r²SCAN gives La₅Ta₂O₁₂ [C2/m, No. 12] a net spin moment of 0.00 μB/atom.
r2SCAN+U gives Cr₂(PO₄)I [P2₁/c, No. 14] a net spin moment of 0.00 μB/atom.
r2SCAN+U predicts that Li₂Ni₃RhO₈ [C2/m, No. 12] has a net spin moment of 0.00 μB/atom.
r²SCAN gives ZrCo2Al5 [I4/mmm] a net spin moment of 0.06 μB/atom.